Relaxed structures from a DFT study of Ni on Ge's site at the Lomer edge dislocation in Ge (Fd-3m)

They can include metastable forms and reference structures, such as a clean host or a free molecule. Learned potentials proposed many of the starting structures, and made any amorphous part.

The defect in the dipole's cell (Ge559Ni, charge +2), relaxed in r2SCAN:
560
Lattice="19.962 -20.1924 -2.0262 19.9653 20.1924 1.9898 0 0 16.0607" pbc="T T T"
Ge 20.033 -18.034 -0.021
Ge 18.141 -16.552 -0.024
Ge 22.141 -16.593 -0.026
Ge 20.491 -12.272 -0.023
Ge 24.501 -12.271 -0.025
Ge 16.59 -12.208 -0.019
Ge 12.652 -12.085 -0.011
Ge 14.658 -10.765 -0.015
Ge 18.564 -10.789 -0.019
Ge 22.5 -10.819 -0.023
Ge 26.569 -10.846 -0.025
Ge 8.644 -6.773 -0.004
Ge 12.639 -6.776 -0.011
Ge 16.521 -6.607 -0.015
Ge 20.398 -6.485 -0.022
Ge 24.432 -6.447 -0.023
Ge 28.56 -6.307 -0.025
Ge 32.659 -6.312 -0.03
Ge 10.641 -5.477 -0.008
Ge 6.774 -5.265 -0.007
Ge 14.508 -5.269 -0.009
Ge 18.36 -5.053 -0.014
Ge 22.341 -5.028 -0.019
Ge 26.405 -4.953 -0.019
Ge 34.81 -4.952 -0.03
Ge 30.615 -4.781 -0.028
Ge 9.4 -1.312 -0.01
Ge 11.894 -1.312 -0.004
Ge 5.639 -0.821 -0.003
Ge 15.659 -0.817 -0.008
Ge 1.604 -0.741 -0.001
Ge 19.706 -0.725 -0.001
Ge 37.484 -0.685 -0.033
Ge 23.778 -0.623 0.03
Ge 27.848 -0.599 -0.028
Ge 33.373 -0.548 -0.028
Ge 25.724 0.858 0.176
Ge 19.672 -19.441 1.985
Ge 22.332 -15.158 1.983
Ge 18.349 -15.134 1.984
Ge 20.389 -13.7 1.983
Ge 24.422 -13.738 1.982
Ge 16.507 -13.58 1.988
Ge 10.636 -9.431 2
Ge 14.664 -9.423 1.992
Ge 18.567 -9.394 1.989
Ge 22.503 -9.366 1.984
Ge 26.571 -9.341 1.983
Ge 30.607 -9.335 1.981
Ge 8.621 -8.104 2.002
Ge 12.653 -8.108 1.997
Ge 16.592 -7.979 1.994
Ge 20.496 -7.912 1.989
Ge 24.504 -7.915 1.985
Ge 28.584 -7.825 1.983
Ge 10.644 -4.176 2
Ge 6.871 -3.904 2.003
Ge 14.419 -3.907 1.997
Ge 18.173 -3.636 1.991
Ge 22.154 -3.598 1.986
Ge 26.282 -3.487 1.985
Ge 34.943 -3.489 1.979
Ge 30.616 -3.255 1.983
Ge 8.872 -2.6 1.996
Ge 12.417 -2.604 2.003
Ge 5.19 -2.217 2.002
Ge 16.099 -2.219 1.998
Ge 20.054 -2.15 1.995
Ge 24.071 -2.117 1.991
Ge 37.137 -2.104 1.972
Ge 28.276 -1.983 1.988
Ge 32.968 -1.97 1.978
Ge 8.277 1.971 2.001
Ge 13.025 1.973 1.999
Ge 4.102 2.112 2.003
Ge 17.219 2.123 1.998
Ge 21.324 2.219 1.998
Ni 25.031 2.161 1.96
Ge 36.027 2.225 1.973
Ge 28.747 2.578 1.981
Ge 32.324 2.614 1.983
Ge 10.648 3.243 2
Ge 6.301 3.495 1.999
Ge 15.001 3.498 2
Ge 19.148 3.611 1.999
Ge 23.272 3.688 2.015
Ge 26.626 3.748 1.971
Ge 34.336 3.911 1.975
Ge 30.522 4.173 1.982
Ge 8.619 7.828 2
Ge 12.667 7.827 1.999
Ge 16.744 7.923 1.998
Ge 20.741 7.937 1.995
Ge 24.647 7.982 1.994
Ge 28.577 8.102 1.988
Ge 10.643 9.336 2
Ge 14.677 9.346 1.998
Ge 18.736 9.384 1.996
Ge 22.677 9.405 1.991
Ge 26.571 9.428 1.989
Ge 30.595 9.424 1.983
Ge 24.73 13.586 1.989
Ge 16.821 13.746 1.997
Ge 20.851 13.708 1.994
Ge 22.888 15.14 1.989
Ge 18.908 15.167 1.993
Ge 25.666 0.862 3.786
Ge 20.043 -18.034 3.994
Ge 22.147 -16.591 3.989
Ge 18.156 -16.55 3.991
Ge 20.491 -12.271 3.992
Ge 24.501 -12.27 3.99
Ge 16.588 -12.208 3.996
Ge 12.648 -12.088 4
Ge 14.656 -10.767 3.998
Ge 18.563 -10.79 3.996
Ge 22.5 -10.819 3.992
Ge 26.569 -10.846 3.991
Ge 8.643 -6.774 4.012
Ge 12.639 -6.777 4.005
Ge 16.521 -6.607 4.001
Ge 20.398 -6.485 3.997
Ge 24.431 -6.447 3.993
Ge 28.56 -6.307 3.992
Ge 32.66 -6.312 3.99
Ge 10.641 -5.478 4.008
Ge 6.775 -5.265 4.009
Ge 14.508 -5.269 4.006
Ge 18.36 -5.053 4
Ge 22.341 -5.027 3.996
Ge 26.405 -4.953 3.99
Ge 34.81 -4.952 3.987
Ge 30.615 -4.782 3.992
Ge 9.4 -1.312 4.004
Ge 11.893 -1.312 4.009
Ge 5.638 -0.82 4.011
Ge 15.656 -0.819 4.002
Ge 1.603 -0.741 4.013
Ge 19.697 -0.73 3.991
Ge 37.483 -0.684 3.98
Ge 23.756 -0.644 3.961
Ge 27.819 -0.583 3.992
Ge 33.371 -0.547 3.984
Ge 7.864 0.555 4.008
Ge 13.428 0.555 4.006
Ge 3.757 0.695 4.009
Ge 17.537 0.697 4.002
Ge 21.59 0.762 3.985
Ge 35.597 0.827 3.98
Ge 29.339 1.294 3.984
Ge 31.829 1.316 3.99
Ge 10.643 4.777 4.008
Ge 6.434 4.959 4.008
Ge 14.85 4.959 4.006
Ge 18.91 5.042 4.002
Ge 22.847 5.091 3.985
Ge 26.678 5.217 3.957
Ge 34.46 5.271 3.982
Ge 30.582 5.476 3.986
Ge 8.591 6.309 4.008
Ge 12.693 6.309 4.006
Ge 16.819 6.455 4.006
Ge 20.829 6.523 4.01
Ge 24.703 6.617 4.009
Ge 28.558 6.738 3.971
Ge 32.584 6.772 3.981
Ge 14.679 10.849 4.006
Ge 18.742 10.831 4.007
Ge 22.679 10.8 3.999
Ge 26.581 10.769 3.998
Ge 24.651 12.215 3.995
Ge 16.742 12.281 4.006
Ge 20.75 12.281 4.001
Ge 12.669 12.365 4.006
Ge 19.096 16.601 4.002
Ge 23.084 16.557 3.999
Ge 21.199 18.043 3.994
Ge 25.144 2.189 5.901
Ge 19.674 -19.44 6
Ge 22.335 -15.157 5.998
Ge 18.354 -15.132 6
Ge 20.392 -13.698 5.999
Ge 24.424 -13.737 5.997
Ge 16.514 -13.578 6.004
Ge 10.63 -9.441 6.01
Ge 14.661 -9.427 6.006
Ge 18.564 -9.395 6.005
Ge 22.502 -9.366 6
Ge 26.571 -9.341 5.999
Ge 30.607 -9.336 5.998
Ge 8.623 -8.105 6.019
Ge 12.648 -8.115 6.009
Ge 16.59 -7.98 6.009
Ge 20.494 -7.912 6.005
Ge 24.503 -7.915 6
Ge 28.583 -7.826 5.998
Ge 10.645 -4.176 6.015
Ge 6.872 -3.903 6.018
Ge 14.419 -3.907 6.013
Ge 18.175 -3.631 6.003
Ge 22.167 -3.569 5.986
Ge 26.28 -3.49 5.998
Ge 34.943 -3.486 5.993
Ge 30.613 -3.246 5.999
Ge 8.873 -2.6 6.011
Ge 12.418 -2.602 6.018
Ge 5.19 -2.216 6.017
Ge 16.099 -2.217 6.011
Ge 20.055 -2.138 6.002
Ge 24.1 -2.08 5.987
Ge 37.137 -2.102 5.987
Ge 28.257 -1.977 5.998
Ge 32.968 -1.966 5.992
Ge 8.275 1.972 6.016
Ge 13.015 1.97 6.013
Ge 4.106 2.113 6.018
Ge 17.184 2.113 6.008
Ge 21.209 2.16 5.997
Ge 36.049 2.224 5.987
Ge 28.812 2.6 5.986
Ge 32.364 2.607 5.994
Ge 10.644 3.241 6.015
Ge 6.302 3.497 6.015
Ge 14.985 3.495 6.013
Ge 19.102 3.602 6.008
Ge 23.087 3.648 5.975
Ge 26.801 3.896 5.992
Ge 34.366 3.911 5.989
Ge 30.584 4.175 5.993
Ge 8.619 7.828 6.016
Ge 12.668 7.827 6.015
Ge 16.745 7.921 6.014
Ge 20.744 7.934 6.018
Ge 24.65 7.993 6.011
Ge 28.564 8.082 5.986
Ge 10.643 9.336 6.015
Ge 14.678 9.345 6.014
Ge 18.738 9.382 6.017
Ge 22.675 9.408 6.008
Ge 26.576 9.431 6.006
Ge 30.584 9.41 5.988
Ge 24.73 13.587 6.005
Ge 16.821 13.746 6.014
Ge 20.851 13.708 6.01
Ge 22.889 15.14 6.005
Ge 18.909 15.167 6.009
Ge 20.045 -18.034 8.009
Ge 22.149 -16.591 8.004
Ge 18.16 -16.55 8.007
Ge 20.492 -12.27 8.009
Ge 24.501 -12.27 8.006
Ge 16.592 -12.207 8.014
Ge 12.653 -12.088 8.019
Ge 14.66 -10.765 8.016
Ge 18.566 -10.787 8.015
Ge 22.5 -10.817 8.008
Ge 26.569 -10.845 8.006
Ge 8.646 -6.773 8.027
Ge 12.636 -6.784 8.019
Ge 16.521 -6.607 8.015
Ge 20.402 -6.474 8.006
Ge 24.428 -6.445 8.006
Ge 28.559 -6.306 8.006
Ge 32.659 -6.31 8.005
Ge 10.643 -5.477 8.023
Ge 6.777 -5.265 8.023
Ge 14.506 -5.272 8.021
Ge 18.36 -5.047 8.014
Ge 22.349 -5.008 8.004
Ge 26.402 -4.953 8.007
Ge 34.809 -4.949 8
Ge 30.612 -4.778 8.005
Ge 9.4 -1.312 8.019
Ge 11.892 -1.313 8.025
Ge 5.638 -0.82 8.026
Ge 15.652 -0.821 8.018
Ge 1.604 -0.741 8.028
Ge 19.686 -0.739 8.014
Ge 23.726 -0.682 8.003
Ge 37.485 -0.684 7.995
Ge 27.83 -0.558 7.999
Ge 33.375 -0.547 7.999
Ge 7.865 0.556 8.023
Ge 13.425 0.556 8.021
Ge 3.758 0.696 8.024
Ge 17.529 0.698 8.018
Ge 21.573 0.759 8.011
Ge 25.608 0.825 7.978
Ge 35.601 0.829 7.994
Ge 29.348 1.322 8
Ge 31.841 1.321 8.003
Ge 10.644 4.776 8.023
Ge 6.436 4.959 8.023
Ge 14.852 4.956 8.021
Ge 18.913 5.032 8.017
Ge 22.892 5.05 8.004
Ge 26.723 5.262 8.004
Ge 34.468 5.273 7.998
Ge 30.596 5.478 8.001
Ge 8.592 6.309 8.024
Ge 12.695 6.308 8.022
Ge 16.824 6.453 8.021
Ge 20.853 6.49 8.014
Ge 24.719 6.613 8.013
Ge 28.591 6.767 8.004
Ge 32.594 6.776 7.998
Ge 14.68 10.848 8.023
Ge 18.743 10.83 8.024
Ge 22.68 10.801 8.016
Ge 26.583 10.769 8.016
Ge 24.653 12.215 8.011
Ge 16.743 12.28 8.022
Ge 20.75 12.281 8.017
Ge 12.67 12.364 8.023
Ge 19.096 16.603 8.016
Ge 23.084 16.558 8.014
Ge 21.2 18.044 8.009
Ge 19.674 -19.441 10.015
Ge 22.336 -15.158 10.014
Ge 18.355 -15.133 10.016
Ge 20.393 -13.699 10.015
Ge 24.424 -13.738 10.013
Ge 16.514 -13.579 10.021
Ge 10.632 -9.44 10.037
Ge 14.663 -9.425 10.025
Ge 18.569 -9.386 10.021
Ge 22.501 -9.363 10.016
Ge 26.57 -9.34 10.014
Ge 30.607 -9.336 10.012
Ge 8.623 -8.104 10.033
Ge 12.65 -8.113 10.031
Ge 16.592 -7.976 10.026
Ge 20.501 -7.898 10.021
Ge 24.502 -7.912 10.016
Ge 28.583 -7.825 10.014
Ge 10.645 -4.176 10.031
Ge 6.872 -3.903 10.033
Ge 14.418 -3.908 10.027
Ge 18.172 -3.633 10.023
Ge 22.158 -3.582 10.018
Ge 26.273 -3.49 10.015
Ge 34.942 -3.487 10.008
Ge 30.608 -3.241 10.011
Ge 8.873 -2.599 10.026
Ge 12.418 -2.602 10.034
Ge 5.19 -2.216 10.032
Ge 16.097 -2.217 10.027
Ge 20.052 -2.141 10.026
Ge 24.084 -2.097 10.022
Ge 37.137 -2.102 10.002
Ge 28.241 -1.964 10.014
Ge 32.968 -1.964 10.007
Ge 8.277 1.972 10.031
Ge 13.014 1.97 10.029
Ge 4.107 2.113 10.033
Ge 17.182 2.112 10.027
Ge 21.203 2.157 10.024
Ge 25.15 2.218 10.016
Ge 36.053 2.224 10.002
Ge 28.823 2.604 10.012
Ge 32.372 2.607 10.011
Ge 10.644 3.241 10.03
Ge 6.303 3.496 10.03
Ge 14.985 3.495 10.03
Ge 19.099 3.602 10.029
Ge 23.083 3.644 10.026
Ge 26.821 3.908 10.018
Ge 34.372 3.912 10.005
Ge 30.596 4.18 10.011
Ge 8.62 7.828 10.031
Ge 12.669 7.826 10.03
Ge 16.748 7.918 10.029
Ge 20.757 7.915 10.026
Ge 24.648 7.983 10.023
Ge 28.58 8.098 10.017
Ge 10.644 9.335 10.031
Ge 14.681 9.343 10.029
Ge 18.746 9.37 10.027
Ge 22.677 9.404 10.022
Ge 26.577 9.425 10.02
Ge 30.596 9.421 10.013
Ge 24.731 13.587 10.02
Ge 16.82 13.749 10.028
Ge 20.851 13.71 10.025
Ge 22.889 15.141 10.019
Ge 18.908 15.169 10.022
Ge 20.045 -18.035 12.025
Ge 18.158 -16.551 12.022
Ge 22.148 -16.592 12.02
Ge 20.49 -12.272 12.023
Ge 24.5 -12.271 12.021
Ge 16.589 -12.207 12.027
Ge 12.649 -12.089 12.037
Ge 14.656 -10.766 12.033
Ge 18.563 -10.788 12.026
Ge 22.499 -10.819 12.023
Ge 26.568 -10.846 12.021
Ge 8.644 -6.774 12.042
Ge 12.64 -6.775 12.035
Ge 16.524 -6.604 12.033
Ge 20.406 -6.47 12.033
Ge 24.43 -6.444 12.025
Ge 28.56 -6.306 12.021
Ge 32.66 -6.312 12.014
Ge 10.642 -5.477 12.038
Ge 6.775 -5.264 12.038
Ge 14.509 -5.267 12.037
Ge 18.362 -5.045 12.035
Ge 22.352 -5.004 12.038
Ge 26.403 -4.952 12.025
Ge 34.81 -4.951 12.014
Ge 30.614 -4.78 12.016
Ge 9.4 -1.312 12.035
Ge 11.893 -1.313 12.041
Ge 5.638 -0.821 12.041
Ge 15.653 -0.821 12.035
Ge 1.605 -0.742 12.044
Ge 19.688 -0.738 12.036
Ge 23.731 -0.678 12.035
Ge 37.486 -0.685 12.011
Ge 27.834 -0.558 12.029
Ge 33.377 -0.548 12.015
Ge 7.865 0.555 12.038
Ge 13.425 0.556 12.038
Ge 3.758 0.695 12.039
Ge 17.531 0.698 12.037
Ge 21.574 0.761 12.041
Ge 35.602 0.828 12.009
Ge 29.352 1.321 12.024
Ge 31.844 1.321 12.019
Ge 10.644 4.776 12.039
Ge 6.436 4.958 12.039
Ge 14.853 4.956 12.038
Ge 18.914 5.032 12.038
Ge 22.895 5.05 12.047
Ge 26.725 5.265 12.028
Ge 34.469 5.272 12.014
Ge 30.598 5.477 12.023
Ge 8.593 6.309 12.038
Ge 12.695 6.307 12.038
Ge 16.824 6.452 12.037
Ge 20.855 6.49 12.039
Ge 24.721 6.614 12.033
Ge 28.595 6.768 12.029
Ge 32.596 6.775 12.017
Ge 14.681 10.847 12.035
Ge 18.744 10.828 12.031
Ge 22.68 10.8 12.03
Ge 26.582 10.769 12.028
Ge 24.653 12.216 12.024
Ge 16.744 12.279 12.032
Ge 20.751 12.281 12.029
Ge 12.671 12.363 12.035
Ge 19.096 16.603 12.032
Ge 23.084 16.558 12.029
Ge 21.2 18.044 12.024
Ge 25.613 0.828 12.06
Ge 19.672 -19.442 14.03
Ge 22.332 -15.159 14.029
Ge 18.349 -15.134 14.032
Ge 20.389 -13.7 14.03
Ge 24.422 -13.738 14.028
Ge 16.509 -13.579 14.035
Ge 10.636 -9.431 14.047
Ge 14.663 -9.424 14.038
Ge 18.565 -9.394 14.033
Ge 22.503 -9.366 14.03
Ge 26.571 -9.342 14.028
Ge 30.607 -9.335 14.026
Ge 8.621 -8.104 14.048
Ge 12.652 -8.108 14.043
Ge 16.592 -7.978 14.04
Ge 20.495 -7.912 14.033
Ge 24.503 -7.915 14.031
Ge 28.583 -7.826 14.028
Ge 10.646 -4.176 14.046
Ge 6.872 -3.904 14.049
Ge 14.422 -3.904 14.044
Ge 18.179 -3.627 14.043
Ge 26.284 -3.489 14.033
Ge 34.945 -3.489 14.024
Ge 30.621 -3.251 14.021
Ge 8.873 -2.6 14.042
Ge 12.419 -2.602 14.049
Ge 5.19 -2.216 14.047
Ge 16.102 -2.215 14.046
Ge 37.137 -2.103 14.018
Ge 28.268 -1.985 14.023
Ge 32.971 -1.966 14.022
Ge 8.276 1.972 14.046
Ge 13.016 1.971 14.045
Ge 4.107 2.113 14.048
Ge 17.187 2.114 14.046
Ge 36.051 2.223 14.018
Ge 28.817 2.599 14.037
Ge 32.369 2.607 14.028
Ge 10.645 3.24 14.046
Ge 6.303 3.496 14.045
Ge 14.987 3.495 14.047
Ge 19.104 3.603 14.05
Ge 26.812 3.903 14.041
Ge 34.369 3.911 14.022
Ge 30.589 4.174 14.03
Ge 8.619 7.828 14.046
Ge 12.668 7.826 14.045
Ge 16.746 7.921 14.043
Ge 20.747 7.93 14.036
Ge 24.649 7.991 14.036
Ge 28.566 8.086 14.046
Ge 10.643 9.335 14.045
Ge 14.679 9.344 14.043
Ge 18.74 9.379 14.038
Ge 22.675 9.407 14.036
Ge 26.576 9.43 14.035
Ge 30.588 9.412 14.036
Ge 24.73 13.587 14.035
Ge 16.821 13.746 14.04
Ge 20.851 13.708 14.039
Ge 22.888 15.141 14.034
Ge 18.908 15.168 14.037
Ge 22.175 -3.562 14.054
Ge 20.059 -2.135 14.051
Ge 24.107 -2.069 14.059
Ge 21.214 2.164 14.052
Ge 25.157 2.198 14.13
Ge 23.096 3.649 14.08
Ge 35.598 0.827 16.024
Ge 29.347 1.295 16.04
Ge 31.834 1.319 16.034
Ge 34.462 5.27 16.03
Ge 30.586 5.475 16.038
Ge 20.838 6.516 16.047
Ge 24.708 6.615 16.04
Ge 32.586 6.773 16.035
Ge 14.679 10.848 16.049
Ge 18.741 10.83 16.048
Ge 22.679 10.8 16.046
Ge 26.581 10.77 16.045
Ge 24.651 12.216 16.039
Ge 16.742 12.28 16.048
Ge 20.75 12.281 16.045
Ge 12.669 12.365 16.05
Ge 19.097 16.602 16.047
Ge 23.084 16.557 16.045
Ge 21.2 18.044 16.039
Ge 7.865 0.555 16.053
Ge 13.429 0.555 16.053
Ge 3.758 0.695 16.054
Ge 17.541 0.698 16.055
Ge 21.599 0.77 16.07
Ge 10.644 4.777 16.052
Ge 6.434 4.958 16.054
Ge 14.852 4.958 16.053
Ge 18.913 5.043 16.054
Ge 22.859 5.08 16.079
Ge 26.692 5.231 16.067
Ge 8.591 6.309 16.054
Ge 12.693 6.308 16.053
Ge 16.82 6.455 16.053
Ge 28.571 6.747 16.06
